V3Cd4KO12 in Cc was studied in r2SCAN meta-GGA, where its c-axis electron effective mass equals 1.4 m₀, its m_e* (⊥ bc) equals 26 m₀ and its m_e* along b equals 28 m₀.

Within r²SCAN+rVV10, UTl2O2F4 in C2/m is found to have an electron effective mass along a direction 3° from [001] of 33 m₀ and a m_e* along b of 42 m₀.

WCaN3 in C2/m was studied in r2SCAN meta-GGA, where its m_e* along b equals 0.61 m₀, its CB effective mass m_e* at 8° from the a* direction equals 1.2 m₀ and its electron effective mass along a direction 8° from [001] equals 8.4 m₀.

TiS2 (titanium disulphide) in P6_3mc was studied in r²SCAN+rVV10, where its electron eff. mass (ab plane) equals 0.56 m₀ and its c-axis electron effective mass equals 17 m₀. As measured, TiS2 (C6 (CdI2 type), P-3m1) has an electron mass of 1.5 m_e (9e+20 carriers per cm³, 298 K, n-type, slightly Ti-rich). As measured, TiS2 (C6, P-3m1) has an electron mass of 1.5 m_e (single crystal, 9e+20 carriers per cm³, 298 K, n-type, Ti-rich).

RbH3S2 in P-1 was studied in r²SCAN+rVV10, where its electron m* at 22° relative to [111] equals 0.29 m₀, its electron m* at 19° relative to [1−1−1] equals 0.44 m₀ and its electron m* at 12° relative to [11−1] equals 0.48 m₀.

Within r2SCAN meta-GGA, CaGe4O9 in C2 is found to have an electron effective mass along a direction 5° from [001] of 0.34 m₀, a m_e* along b of 0.39 m₀ and a CB effective mass m_e* at 5° from the a* direction of 0.40 m₀.

Within r²SCAN+rVV10, ordered Hg0.5Zn0.5Se in Cm is found to have a m_e* along b of 0.051 m₀, an electron m* at 10° relative to [10−1] of 0.055 m₀ and an electron m* at 25° relative to [101] of 0.062 m₀.

Within r²SCAN+rVV10, NpRbCsS3 in C2/c is found to have an electron effective mass along a direction 8° from [001] of 4.2 m₀, a m_e* along b of 20 m₀ and a CB effective mass m_e* at 8° from the a* direction of 32 m₀.

MnYNa2O4 in C2/c was studied in r²SCAN+U, where its m_e* along b equals 4.2 m₀, its CB effective mass m_e* at 21° from the a* direction equals 8.3 m₀ and its electron effective mass along a direction 21° from [001] equals 47 m₀.

Sr3Mn2N4 in Pnna was studied in r2SCAN meta-GGA, where its c-axis electron effective mass equals 3.3 m₀, its a-axis electron effective mass equals 4.8 m₀ and its m_e* along b equals 6.0 m₀.

NaGe2N3 in Cmc2_1 was studied in r2SCAN meta-GGA, where its c-axis electron effective mass equals 0.26 m₀, its m_e* along b equals 0.30 m₀ and its a-axis electron effective mass equals 0.31 m₀.

Within r²SCAN+rVV10, CuLaCl4 in I4_1/amd is found to have a c-axis electron effective mass of 49 m₀.

NbKSiO5 in C2/c was studied in r2SCAN meta-GGA, where its electron effective mass along a direction 4° from [001] equals 0.55 m₀, its CB effective mass m_e* at 4° from the a* direction equals 4.7 m₀ and its m_e* along b equals 11 m₀.

CuLaO3 in Ama2 was studied in r2SCAN meta-GGA, where its a-axis electron effective mass equals 1.3 m₀, its c-axis electron effective mass equals 5.4 m₀ and its m_e* along b equals 13 m₀.

UAgCl6 in C2/m was studied in r²SCAN+rVV10, where its a-axis electron effective mass equals 23 m₀ and its m_e* along b equals 41 m₀.

BaAl2H8 (barium tetrahydroaluminate) in R-3m was studied in r2SCAN meta-GGA, where its electron eff. mass (ab plane) equals 0.88 m₀ and its c-axis electron effective mass equals 0.24 m₀.

Ni2CaO4 in Pbcm was studied in r²SCAN+U, where its c-axis electron effective mass equals 0.78 m₀, its a-axis electron effective mass equals 1.0 m₀ and its m_e* along b equals 1.3 m₀.

Within r²SCAN+rVV10, C11H9ClN2O2 in P-1 is found to have an electron m* at 4° relative to [011] of 1.3 m₀, a CB effective mass m_e* at 17° from the a* direction of 14 m₀ and an electron m* at 15° relative to [11−1] of 19 m₀.

K3NbO9P2 in P2_1/c was studied in r2SCAN meta-GGA, where its a-axis electron effective mass equals 0.90 m₀.

NiTi4O20P4 in P2_1/c was studied in r²SCAN+U, where its a-axis electron effective mass equals 12 m₀ and its m_e* along b equals 24 m₀.

Within r2SCAN meta-GGA, MgTi2O5 in C2/c is found to have an electron effective mass along a direction 15° from [001] of 1.4 m₀, a m_e* along b of 4.9 m₀ and a CB effective mass m_e* at 15° from the a* direction of 5.2 m₀.

MoTlF4 in C2/c was studied in r²SCAN+U, where its CB effective mass m_e* at 5° from the a* direction equals 0.52 m₀, its m_e* along b equals 0.63 m₀ and its electron effective mass along a direction 5° from [001] equals 0.65 m₀.

IrBa3O6 in P4/mnc was studied in r2SCAN meta-GGA, where its electron eff. mass (ab plane) equals 2.0 m₀ and its c-axis electron effective mass equals 1.1 m₀.

RbIn5S8 in C2/m was studied in r2SCAN meta-GGA, where its electron m* at 17° relative to [101] equals 0.26 m₀ and its m_e* perpendicular to that axis equals 0.19 m₀.

Rb2(C6HO4Cl2)2(C6H2O4Cl2)·6H2O in P-1 was studied in r²SCAN+rVV10, where its c-axis electron effective mass equals 3.3 m₀.

Within r²SCAN+rVV10, C12H12Cl3N2Sb in P-1 is found to have an electron m* at 16° relative to [110] of 1.4 m₀, an electron m* at 18° relative to [1−10] of 2.4 m₀ and a m_e* (8° from c*) of 4.8 m₀.

Within r²SCAN+rVV10, Cs2CuNbSe4 in Fddd is found to have an a-axis electron effective mass of 1.2 m₀, a m_e* along b of 3.6 m₀ and a c-axis electron effective mass of 5.5 m₀.

Within r²SCAN+rVV10, C9H10Br2O in P-1 is found to have an effective mass of electrons at an angle of 20° to the crystallographic b axis of 0.86 m₀, a CB effective mass m_e* at 19° from the a* direction of 1.9 m₀ and an electron effective mass along a direction 17° from [001] of 3.0 m₀.

Within r2SCAN meta-GGA, Ba2Ta2O7 in Imma is found to have a m_e* along b of 0.59 m₀, an a-axis electron effective mass of 0.80 m₀ and a c-axis electron effective mass of 0.98 m₀.

Within r²SCAN+rVV10, TlHgBr2F in P21/m is found to have a m_e* along b of 0.51 m₀, an effective electron mass at 11° to the a direction of 1.2 m₀ and a m_e* (11° from c*) of 1.5 m₀.

AcSrAsSe in R3m was studied in r²SCAN+rVV10, where its electron eff. mass (ab plane) equals 0.36 m₀ and its c-axis electron effective mass equals 0.35 m₀.

Within r²SCAN+U, Mo2ScO6 in P2_1 is found to have a m_e* along b of 1.5 m₀, an effective electron mass at 5° to the a direction of 1.9 m₀ and a m_e* (5° from c*) of 13 m₀.